TiAu2Al in P4/mmm
functional: r²SCAN
lattice parameter along the a axis: 3.076 angstrom
cell parameter along the c axis: 6.965 angstrom
D$_{calc}$: 11.81 g/cm3
average nearest-neighbor distance: 2.751 angstrom